Simulation summary

one Sr atom on defect-free freestanding single-layer 1T-PtSe2 | r2SCAN+rVV10 (remark: this method missed its lab check; may not be converged) | energy at the top of the pass-through barrier, relative to the atom far from the sheet 0.23 eV | saddle-point energy for Sr permeation through the sheet, relative to bulk Sr 2.21 eV
one Cd atom on a suspended graphene membrane with a four-atom pore made by removing one C and the three atoms bonded to it | rev-vdW-DF2 on r2SCAN+rVV10 geometries (remark: the same calculation in r2SCAN+rVV10 missed its lab check; the saddle is unconfirmed) | energy at the top of the pass-through barrier, relative to the atom far from the sheet 1.81 eV | ΔE_TS for passing through the sheet (ref. adatom on pristine sheet) 1.95 eV